| formula | case | method | remark | result |
|---|---|---|---|---|
| stepped Rh(100) surface with a single Al adatom at a close-packed step | - | RPBE | the same calculation in r2SCAN+rVV10 missed its lab check on barriers | E_d on the upper terrace (hop mechanism) 0.930 eV; ledge diffusion barrier, hopping at the foot of the step 0.627 eV; E_hop for descent over the step (from the upper edge) 1.167 eV; Ehrlich–Schwoebel barrier for hopping (step-descent saddle energy minus terrace saddle energy) 0.334 eV; downhill exchange barrier at the step, from the upper edge 0.911 eV; Ehrlich–Schwoebel barrier for exchange (step-descent saddle energy minus terrace saddle energy) 0.077 eV |
| the reaction HI* + O* → OH* + I* on Co/Si-terminated CoSi2(110) | - | harmonic transition-state theory on RPBE//rev-vdW-DF2 | - | log10 of the site-normalized backward rate constant in s⁻¹ at unit coverages, 300 °C 8.4 |
| α-cristobalite SiO2(101) with 4.9 single silanols per nm² | band of the antisymmetric Si-O stretch of OH bonded to Si (one mode per cell) at the reacting site after the step Si-O-H* + HfCl4 → Si-O-HfCl3* + HCl (earlier: SiCl4 binds at O-H and loses Cl as HCl, then H2O replaces the grafted group's Cl with OH, releasing HCl (three times)), 1.6 nm² cell | PBEsol | the product may have lower forms | average length of the bonds undergoing the stretching vibration 1.628 Å |
| clean GaSb(110) surface | etch step (*Sb)2(*SbH)GaBr → the surface without it + GaBr(g) (GaBr leaving; once the site has reacted with 1 HBr), surface area of 1.58 nm² per cell | r²SCAN+rVV10 | it's only for a move to another site; the saddle may be that of another motion | zero-point energy correction to the barrier height -0.04 eV |
| B1-phase AlN with Be occupying 8.33% and Ge occupying 8.33% of cation sites | fully relaxed, single Al₄₀Be₄Ge₄N₄₈ SQS | r²SCAN+rVV10 | - | effective CN of N 5.7; mean bond length around N 2.001 Å |
| diamond-cubic germanium | S-B pair (S_Ge–B_Ge), at the measured lattice, charge +1, C3v symmetry, atom: the defect's B, with 3 Ge as neighbours | r²SCAN | - | on-site IFC along the stiffest principal axis (rest of the lattice fixed) 14.1 eV/Å²; self-force constant along the middle principal axis with the rest of the lattice frozen 14.1 eV/Å²; minimum principal value of the onsite force-constant tensor Φ_ii (all other atoms clamped) 3.83 eV/Å² |
| single Nb atom on freestanding monolayer 1H-MoSe₂ with one Mo and three adjacent Se atoms removed from the upper face | - | r²SCAN+rVV10 | not checked against measurements; leaving the opening costs more | penetration barrier from above, relative to the landing site 0.12 eV; through-layer migration barrier for an atom landing on the lower face, relative to its landing site 0.22 eV |
| vacancy-compensated Sr-doped Pca2₁ Hf₀.₅Zr₀.₅O₂, Sr on 6.25% of cation sites and vacancies on 3.12% of O sites | (111) epitaxial film, biaxial strain of +2%, alloy modelled by one Hf₁₅Zr₁₅Sr₂O₆₂ SQS, spatially uniform switching via a tetragonal structure | r²SCAN+rVV10 | not checked against measurements; the tetragonal structure is distorted; the reversed state isn't stable | barrier to the t-phase 2.0 meV per formula unit |
| amorphous In-Zn oxide (In:Zn = 1:1) | H atom (of a hydroxyl; nearest O at 1.004 and 1.69 Å; its O has Zn at 1.98 Å (which has 4 O), In at 2.15 Å (5 O), Zn at 2.20 Å (4 O)) at interstitial H (charge +1; as a hydroxyl; nearest metals Zn at 2.5 Å, Zn at 2.5 Å, In at 2.6 Å, Zn at 2.9 Å and Zn at 2.9 Å) | LAK on r²SCAN geometries | such values missed their lab check, which had only other elements; a learned potential made the glass | C_Q (e²qQ/h) of ²H 0.185 MHz; EFG asymmetry parameter η 0.01 |
| wurtzite aluminum nitride | O-Ge pair (O_N–Ge_Al), charge +1, spin 1/2, about Cs symmetry, nucleus: N with 1 Ge at 1.89 Å and 3 Al at 1.90 to 1.93 Å, 1.89 Å from the atom with the most spin, mean of 2 alike | r²SCAN on HSE06 geometries | this charge is never the stable one | quadrupolar coupling constant C_Q for nitrogen-14 1.90 MHz; net spin within the atom's Voronoi cell 0.088 electrons |
| hydroxylated anatase TiO₂(001) at a terminal OH coverage of 4.7 nm⁻² | surface Ti atom (bonded to 4 O, and to 2 O of the adsorbate; 1.4 Å below the adsorbate-free surface's top heavy atom) beside the adsorbed product of the step OH* + H2O2 → OOH* + H2O, coverage = 0.78/nm2 | HSE06 ΔSCF on r²SCAN+rVV10 geometries | the real surface's full reconstruction is left out; the product may have lower forms; less sure for a transition metal in a compound | Ti 2p3/2 relative binding energy (substrate line set to zero) -0.48 eV |
| amorphous In-Ga-Zn oxide (In:Ga:Zn = 3:1:1) | O atom (bonded to 2 In and 2 Ga; 2.50 Å from the defect) at an O vacancy with one H 2.1 Å away (charge -1; as H on metal; the missing O was bonded to 1 In and 3 Zn; the metals nearest to the vacant site are Zn at 1.6 Å, Zn at 1.9 Å, In at 2.0 Å, Zn at 2.7 Å and Zn at 3.3 Å) | r²SCAN | such values missed their lab check; a learned potential made the glass; it may ionize in a larger cell; metals trap two of the electrons, and in HSE06 such forms are almost never as stable as charge +1 | ¹⁷O QCC (C_Q) 2.31 MHz; EFG asymmetry parameter η 0.34 |